DFT results

In3Ga4AsSb6 in P1 was studied in HSE06, where its theoretical largest E<sub>g</sub> near the Fermi energy equals 0.349 eV and its theoretical ε(lowest unoccupied) − ε(highest occupied) equals 0.349 eV.

P substituting for S (next to 3 Cr and 1 Mg) in Mg2InCr3S8 in R-3m (1 in 16) was studied in HSE06 (remark: not the ground state), where its theoretical largest E<sub>g</sub> near the Fermi energy equals 1.436 eV, its theoretical ε(lowest unoccupied) − ε(highest occupied) equals 0.000 eV, its total spin moment per cell equals 17 Bohr magnetons and its maximum spin magnetic moment on a single atom equals 3.087 Bohr magnetons.